{"formula": "hexagonal BaCuP", "sg": "P6₃/mmc, hexagonal", "xc": "PBEsol", "bulk modulus [GPa]": 67}
{"formula": "tetragonal ScAuAg", "sg": "I4mm, tetragonal", "xc": "PBEsol", "cell volume per atom [A^3/atom]": 17.9}
{"formula": "hexagonal W₃Ru₅", "sg": "P6̄m2, hexagonal", "xc": "r²SCAN", "intrinsic resistivity at 300 K [micro-ohm cm]": 24.1}
{"formula": "rhombohedral B₇NSb₆", "sg": "R3, rhombohedral", "xc": "SCAN0", "computed VBM–CBM gap [eV]": 2.56}
{"formula": "orthorhombic CoCuAl₂", "sg": "Cmme, orthorhombic", "xc": "PET-OMat-S (machine-learned potential)", "bulk modulus [GPa]": 143}
{"formula": "trigonal NaLiCdO₂", "sg": "P3m1, trigonal", "case": "+3% (112̄0) biaxial strain, out-of-plane dimension fixed", "xc": "HSE06", "computed VBM–CBM gap [eV]": 2.29}
{"formula": "tetragonal Sc₂CoPd", "sg": "P4/mmm, tetragonal", "xc": "HISS", "lowest optical-branch frequency at the BZ center (negative for an imaginary mode) [1/cm]": 130.0}
{"formula": "trigonal La₂N", "sg": "P3̄m1, trigonal", "xc": "PBEsol", "intrinsic resistivity at 300 K [micro-ohm cm]": 33.2}
{"formula": "rhombohedral KSnBr₃", "sg": "R3c, rhombohedral", "xc": "PBEsol+SOC", "computed VBM–CBM gap [eV]": 1.04}
{"formula": "trigonal Sc₃GeTe₂", "sg": "P3̄m1, trigonal", "xc": "PET-OMAD-S (machine-learned potential)", "cell volume per atom [A^3/atom]": 23.2}
{"formula": "Cd3ZnSTe3", "sg": "P3m1", "xc": "PBEsol+SOC", "remark": "doubtful: it includes the strain energy of another functional's geometry", "formation energy from the elements [eV atom⁻¹]": -0.40}
{"formula": "NbMo4Pt2Rh", "sg": "P-4m2", "xc": "r²SCAN", "computed VBM–CBM gap [eV]": 0.00}